First-principles data

- FrPdH [Cmcm, no. 63]: DFT (r2SCAN) ΔH_f -0.27 eV/atom
- CoRu3Pd4Si4 [I-42m, no. 121]: r2SCAN+rVV10 ΔH_f -0.36 eV/atom
- Pb4Mg3Se2Te5 [R3m, no. 160]: PET-MAD-S 1.6+D3(BJ) (machine-learned potential) ΔH_f -0.66 eV/atom
- BaCa2Mg6Sb6 [P-31m]: PET-OMat-S (machine-learned potential) ΔH_f -0.71 eV/atom
- Y2PtZn [Amm2, no. 38]: DFT-LDA (remark: doubtful: it includes the strain energy of another functional's geometry) ΔH_f -0.79 eV/atom
- WMo3S8 [P-6m2]: rVV10 ΔH_f -0.95 eV/atom
- Cd3In3Bi3SeS2 [Cm, no. 8]: DFT (r2SCAN) ΔH_f -0.36 eV/atom
- Ba2SnNbO6 [Fm-3m, no. 225]: DFT (PBEsol) ΔH_f -2.61 eV/atom